Calculated properties

crystal	symmetry	case	method	remark	result
GaN(10-10) with all Ga on-top sites singly occupied by OH and all N on-top sites by H	-	band of the bend of OH bonded to Ga (6 modes per cell), cell area 1.0 nm²	r2SCAN+rVV10	-	minimum harmonic wavenumber among the band's modes 893 cm⁻¹; highest harmonic frequency in the band 946 cm⁻¹
phosphorus-doped oxide (PSG) with 1 P per 8 Si (Si32P4O74 cell)	-	reaction P=O + NH3 → P(NH2)-OH of one molecule with one P=O bond, one reacting P=O bond (1.45 Å, chosen for a low TS), attacked P center bonded to 4 O in all, the bond's O to 1 P	rev-vdW-DF2 on r2SCAN+rVV10 geometries	the same calculation in r2SCAN+rVV10 missed its lab check on reaction energies; the glass is a bond-switching model	reaction energy ΔE referenced to the isolated molecule and the bare glass, negative if favorable 0.42 eV
the gas-phase dissociative electron attachment e⁻ + NEt2 → CH3CH2NCH2 + CH3⁻	-	parent molecule: diethylaminyl radical	CCSD(T)//ωB97X-D3(BJ)	not checked against measurements	thermodynamic threshold energy at 0 K 0.89 eV
gas-phase dissociative electron attachment e⁻ + SiH(NEt2) → SiH⁻ + NEt2	-	-	B2GP-PLYP-D3(BJ)//ωB97X-D3(BJ)	not checked against measurements	thermodynamic threshold energy at 0 K 2.89 eV
the Ta-terminated rock-salt TaN(111) / C11b MoSi2(110) junction	-	listed from the bottom up, matched at 7:3 surface cells, strained by up to 2.6%, each crystal's close-packed rows turned from the last one's by 19°	PBEsol + spin-orbit coupling + Landauer transport	the same calculation in r2SCAN missed its lab check on sharp joins of pure metals; an idealized interface; may not be converged; sensitive to the cell, as the crystal has few channels	specific resistance (resistance × area) 8.66 fΩ m²; mean probability of reflection for electrons arriving from the underlying TaN 95.1 %; R̄ (incident from the upper MoSi2) 38.1 %; G/A (Landauer) 0.07691 ×10¹⁵ S/m²
bare W(110)	-	reaction Hf(NEtMe)4 → C12H31HfN4* + H* (by C-H scission; Hf(NEtMe)4 = tetrakis(ethylmethylamido)hafnium) at a full inhibitor layer of acetylacetone (enol) (bound by Hacac → C5H7O2* + ½ H2; 2.7 per nm²), less one molecule per cell,, 1.48 nm² cell, gas at 10 Pa	transition-state theory on r2SCAN+rVV10	not checked against measurements; an unconfirmed saddle; with estimated vibrations	Arrhenius activation energy referenced to the adsorbed state at 250 °C 0.39 eV; log₁₀ of the Arrhenius prefactor for the surface reaction starting from the adsorbed state, in s⁻¹, at 250 °C 9.4; lg(k/s⁻¹) for the reaction starting from the adsorbed state, 250 °C 5.7; log10 of the fraction of impinging molecules that react at 250 °C -5.5
isolated neutral Li–Ne atom pair	-	unrestricted formalism, lowest electronic state obtained	scalar-relativistic r2SCAN	-	⟨S**2⟩ at r = 0.6 Å 0.75; ⟨S**2⟩ at r = 0.7 Å 0.75; ⟨S**2⟩ at r = 0.8 Å 0.75; ⟨S**2⟩ at r = 0.9 Å 0.75; ⟨S**2⟩ at r = 1 Å 0.75; ⟨S**2⟩ at r = 1.1 Å 0.75
H2O2-mediated oxidation of the Ge–Ge bond of Ge(SiH3)2(OH)-GeH3 (a molecular model of SiGe) in water	-	extra explicit H2O: 3, etchant: 1 mol/L, mechanism: one-step oxidation	ωB97M-V/SMD//B3LYP-D4	this method missed its lab check; probably too high, as this functional overestimates saddles with a long O-O bond	Gibbs energy of the transition state relative to the separated reactants (2 Ge-O bonds form, Ge-Ge breaks, O-O breaks and 2 H transfers, 25 °C) 163.4 kJ/mol
Ni2GeP	#57	r2SCAN-relaxed structure, c < b < a	r2SCAN + spin-orbit coupling + Boltzmann transport with a constant relaxation time	the same calculation in r2SCAN missed its lab check on Hall coefficients for a constant mean free path	ordinary low-field Hall coefficient R_H for B ∥ a at 295 K (negative for electrons) 1.02 ×10⁻¹⁰ m³/C; ordinary Hall effect (OHE) coefficient in a weak b-axis magnetic field at 295 K (negative for electrons) 0.424 ×10⁻¹⁰ m³/C; ordinary weak-field Hall coefficient at 295 K with the field along the c axis (negative for electron-like carriers) -1.20 ×10⁻¹⁰ m³/C; low-field ordinary Hall constant at 295 K, averaged over field directions (positive if hole-like) 0.080 ×10⁻¹⁰ m³/C
α-quartz SiO2	P3221	Au on Si's site, charge -2, spin 1/2, about C1 symmetry, nucleus: O with 1 Si at 1.56 Å and 1 Au at 2.22 Å, 2.22 Å from the atom with the most spin	PBEsol on HSE06 geometries	-	isotropic hyperfine parameter a for ¹⁷O -72.6 MHz; ¹⁷O axial hyperfine parameter b with A∥ = a + 2b -25.4 MHz; atomic spin population (Voronoi partitioning) 0.164 electrons
amorphous Ga2O3	-	O atom (bonded to 3 Ga; 3.67 Å from the defect) at an O vacancy (charge +2; the missing O was bonded to 3 Ga; nearest metals Ga at 2.0 Å, Ga at 2.1 Å, Ga at 2.7 Å, Ga at 3.0 Å and Ga at 3.0 Å)	HSE06 on r2SCAN geometries	such values missed their lab check; a learned potential made the glass	¹⁷O quadrupolar coupling constant C_Q 3.02 MHz
zinc blende gallium arsenide	-	point defect Ga(As), charge -1, spin 1/2, about C3v symmetry, nucleus: Ga with 4 As at 2.46 Å, 6.23 Å from the atom with the most spin, mean of 3 alike	HSE06	the isotropic part lacks core polarization	gallium-69 hyperfine parameter along the principal axis of weakest coupling 31.6 MHz; intermediate-magnitude principal value of the ⁶⁹Ga hyperfine tensor 32.3 MHz; largest-magnitude principal value of the ⁶⁹Ga hyperfine tensor 49.7 MHz
a free-standing (11-20) film of 6 cation layers cut from α (corundum, R-3c) Al2O3	-	indexed on a 4.8 × 4.8 × 13.0 Å cell, with 4 H2O taken up on each face per 36 Å² cell	r2SCAN+rVV10	not checked against measurements; some molecules are loosely bound and turn easily; sensitive to the arrangement of H	mean Bader charge of the cations in cation layer 1 from the higher-vacuum-level face 2.52 e; mean Bader charge of the cations in cation layer 2 from the higher-vacuum-level face 2.52 e; mean Bader charge of the cations in cation layer 3 from the higher-vacuum-level face 2.52 e; mean Bader charge of the cations in cation layer 4 from the higher-vacuum-level face 2.52 e; mean Bader charge of the cations in cation layer 5 from the higher-vacuum-level face 2.52 e; mean Bader charge of the cations in cation layer 6 from the higher-vacuum-level face 2.52 e
amorphous phase of InGaZnO4 (270 K/ps quench)	-	O atom (bonded to 1 In and 2 Ga; 2.92 Å from the defect) at an O vacancy holding one H (charge +1; as H on metal; the missing O was bonded to 2 In and 2 Ga; nearest metals Ga at 1.8 Å, In at 2.1 Å, Ga at 2.3 Å, In at 2.5 Å and In at 3.6 Å)	r2SCAN	such values missed their lab check; a learned potential made the glass	¹⁷O quadrupolar coupling constant C_Q 5.08 MHz; EFG tensor asymmetry 0.49
the gas-phase reaction Al(CH3CH(CH3)O)Cl2 → Al(CH3)Cl2 + CH3CHO	-	-	ωB97M-V//PBE0-D3(BJ)	not checked against measurements	ΔH_rxn at 298 K 156.6 kJ/mol
hydroxylated monoclinic HfO2 (001) slab, 7.6 bridging OH per nm², 1.9 OH per nm² replaced by F	-	1.05 nm² surface cell	rev-vdW-DF2//r2SCAN+rVV10	-	shift of the vacuum level from the unmodified surface, relative to the potential deep in the slab 0.33 eV
a-SiCN:H (39 at.% H, Si36N22C28H54)	-	reaction Si-C + HBr → Si-Br + H-C of one molecule with one Si-C bond, at the transition state for a single 1.92 Å bond selected for its low TS energy, attacked Si coordinated by 2 N and 2 C, leaving C by 1 H and 3 Si at 93°, 102° and 146° to that bond	r2SCAN+rVV10	the glass is a bond-switching model; the highest of 2 saddles	imaginary-mode wavenumber with the rest of the host held rigid 637 cm⁻¹; distance between the attacked Si and the leaving C 1.98 Å; interatomic distance from the attacked Si center to the Br of the reacting molecule 3.56 Å; interatomic distance between the reacting molecule's Br and the migrating H 1.66 Å; distance between the leaving C and the transferred H 1.56 Å
YF3 (010) surface	-	ligand transfer F* + Hhfac → hfac* + HF, which hands hfac to a top Y atom (originally bonded to 8 F), 1.66 nm² surface cell	r2SCAN+rVV10	-	Bader charge of the reacting F atom at the transition state -0.78 e; Bader charge of the reacting H atom at the transition state 0.76 e
wurtzite GaN with Sc on 8.33% of the cation sites	-	(0001) film at 0% biaxial strain, one quasi-random Ga44Sc4N48 cell, uniform polarization reversal through the layered hexagonal structure	HSE06 on r2SCAN+rVV10 geometries	-	calculated energy gap (at the transition state) 3.3 eV
Be-doped zincblende Al0.67Sc0.33N (6.25% cation substitution) with charge-compensating vacancies on 2.08% of the N sites	-	0 GPa, Al29Sc16Be3N47 quasirandom supercell, single configuration	HSE06 on r2SCAN+rVV10 geometries	this method missed its lab check	calculated energy gap (counting any defect levels) 2.4 eV
WCl5 on clean Ru(0001)	-	molecular adsorption, coverage 0.99 nm⁻²	r2SCAN+rVV10	at best metastable, as a reacted form is lower in r2SCAN+rVV10	net Bader charge of the adsorbate -0.91 e; adsorption-induced work function change 0.40 eV; absolute Hirshfeld spin moment of the adsorbate 0.98 μ_B
CH2CNH(a) → CH2CN(a) + H(a) on the Al-terminated (100) face of RuAl	-	-	rev-vdW-DF2	this method missed its lab check	barrier height from the adsorbed reactant to the transition state 1.60 eV; transition-state energy relative to the gas-phase reactant -0.85 eV
elementary step *SiBrCl → *SiBr + *Cl on the Si/Ti-terminated (131) facet of TiSi2 (C54 structure, a < b < c)	-	-	r2SCAN+rVV10//rev-vdW-DF2	not checked against measurements	ΔE_rxn (species adsorbed separately) 0.44 eV
pristine TiN(100)	-	bis(cyclopentadienyl)dihydridomolybdenum adsorbed on a full inhibitor layer of butanethiol (bound by BuSH → C4H9S* + ½ H2; 5.6 per nm²), less one molecule per cell,, 1.78 nm² supercell	rev-vdW-DF2//r2SCAN+rVV10	not checked against measurements; the reference layer relaxed to a lower form	energy change on adsorption of the intact molecule (negative if bound) -0.45 eV
diffusion of the interstitial O along the Σ3 (112)[1-10] symmetric tilt grain boundary in CsCl-type IrAl	-	-	RPBE	not checked against measurements	energy of the defect at the boundary minus that of the same defect in bulk IrAl -1.79 eV
gaseous WO(NMe2)2⁺	-	doublet, cation of: bis(dimethylamido)oxotungsten	ωB97X-D3(BJ)	-	ZPVE 4.612 eV
F⁻-induced Si–O bond scission in the SiO2 model cluster SiF3-OSi(OH)3 in water	-	associative pathway, 3 additional explicit waters, etchant concentration 1 mol/L	ωB97M-V/SMD//B3LYP-D4	this method missed its lab check	free energy of the pre-reaction complex with respect to the isolated reactants at 25 °C 14.7 kJ/mol; ΔG for forming the first intermediate, an adduct, from the separate reactants at 25 °C -43.0 kJ/mol; relative free energy of TS2 at 25 °C (Si-O bond formation, separated reactants taken as zero) -16.2 kJ/mol; Gibbs free energy of the second intermediate (adduct) relative to the separated reactants at 25 °C -34.3 kJ/mol; ΔG(TS3, 3 H transfers) vs. separated reactants at 25 °C -0.8 kJ/mol; free energy of adduct intermediate IM3 with respect to the isolated reactants at 25 °C -14.7 kJ/mol
monoclinic ZrO2	P21/c	F on O's site, in its lowest form at each charge	HSE06	not checked against measurements	defect relaxation volume for q = 0 2.0 Å^3
Ni3Bi2S2	#12	r2SCAN-relaxed structure, c < b < a	HSE06	-	ρλ product (constant mean free path, from the direction-averaged conductivity) 21.4 ×10⁻¹⁶ Ω m²
the gas-phase dissociation AlHFCl → AlHCl + F	-	-	CCSD(T)//ωB97X-D3(BJ)	not checked against measurements	dissociation energy at 0 K 6.78 eV
hydrolysis of the Si–N bond in the silicon nitride cluster model Si(OH)3-NH2 by water in aqueous solution	-	1 further explicit water, in pure water, associative path	ωB97M-V/SMD//B3LYP-D4	this method missed its lab check	ΔE_elec of the reactant complex vs. separated reactants -35.3 kJ/mol; relative electronic energy of TS1 (Si–O formation and 2 H transfers, separated reactants taken as zero) 14.3 kJ/mol; E_el(adduct intermediate) − E_el(separated reactants) -68.2 kJ/mol; electronic energy of TS2 (Si-N bond cleavage) relative to the separated reactants -45.9 kJ/mol; E_el(product complex) − E_el(separated reactants) -75.2 kJ/mol
solid Zr(C7H13N2)2(NEt2)2 (C7H13N2 has SMILES CN=C(C)C=C(C)[N-]C)	-	molecular solid crystallizing in P21/c, primitive cell containing 4 formula units	rev-vdW-DF2	-	density ρ 1.271 g/cc; unique-axis length 14.228 Å